Calculated properties

| Formula | Symmetry | Method | Result |
|---|---|---|---|
| Sr₂Mg₄GaSn₃ | P-4m2, #115 | DFT (r2SCAN) | reflectance dip wavelength 650 nm; reflectance R(λ_dip) 39 % |
| Sc₆Ag₅Bi | Immm, #71 | DFT (r2SCAN) | shortest Sc–Ag bond length 2.84 angstrom; shortest Sc–Bi bond length 3.04 angstrom |
| YZr2Al6 | P6/mmm | DFT (r2SCAN) | imaginary part of the interband dielectric function at 0.5 eV 34; imaginary part of the interband dielectric function at 0.75 eV 24; imaginary part of the interband dielectric function at 1 eV 20; imaginary part of the interband dielectric function at 1.25 eV 20; imaginary part of the interband dielectric function at 1.5 eV 20; imaginary part of the interband dielectric function at 2 eV 18 |
| K2YHfS4 | P2/m | DFT (r2SCAN) | mean Bader basin volume V_Bader of K 20.3 Å^3; mean Bader basin volume V_Bader of Y 14.5 Å^3; mean Bader basin volume V_Bader of Hf 13.6 Å^3; mean Bader basin volume V_Bader of S 30.5 Å^3 |
| Rh₆Ge₂Si | P-62m, #189 | DFT (r2SCAN) | Re εr at 633 nm wavelength -8.3; imaginary dielectric function ε2(633 nm) 23 |
| HfPd6Te | P4/mmm | DFT (r2SCAN) | imaginary part of the interband dielectric function at 3 eV 17; imaginary part of the interband dielectric function at 5 eV 9.1 |
| LiSbO₂ | P2₁/c, #14 | r2SCAN+rVV10 | me* 1.10 m_e |
| Na₅AuAs₂ | R-3m, #166 | DFT (r2SCAN) | shortest Au–As bond length 2.48 angstrom; shortest Na–As bond length 2.93 angstrom; shortest Na–Au bond length 3.10 angstrom; NN Na–Na separation 3.15 angstrom |